## Si(100) 2×1 with both atoms of every dimer bearing one Cl, etch step (*Ge)SiCl3 + Cl(g) → *Ge• + SiCl4(g) (Cl• breaking the last Si-Ge back bond, from the Si side; once the site has reacted with 2 Cl2; Ge in place of three of the site's Si neighbours), 1.18 nm² cell
transition-state theory on HSE06-D3(BJ)//r²SCAN+rVV10 results
remark: this method missed its lab check on barriers; a lower path may exist; includes the strain of a crowded layer; semilocal DFT tends to lower or remove radicals' barriers
lg(k/s⁻¹) at 25 °C, reactant already adsorbed: 1.7
lg(k/s⁻¹) at 250 °C, reactant already adsorbed: 6.5
lg(k/s⁻¹) at 600 °C, reactant already adsorbed: 9.0

## α-cristobalite SiO2(101) with 4.9 single silanols per nm², reaction O-Hf(C5H5)(NMe2)2* → O-Hf(C5H5)(NMeCH2)* + HNMe2 (hydrogen transfer between ligands; following O-H* + HfCp(NMe2)3 → O-Hf(C5H5)(NMe2)2* + HNMe2; the grafted Hf is bonded to one O of the surface), 1.63 nm² cell
transition-state theory on rev-vdW-DF2//r²SCAN+rVV10 results
remark: not checked against measurements
log10 of the rate constant in s⁻¹ at 100 °C: -5.5
log10 of the rate constant in s⁻¹ at 200 °C: -1.6
log10 of the rate constant in s⁻¹ at 300 °C: 0.9
log10 of the rate constant in s⁻¹ at 400 °C: 2.7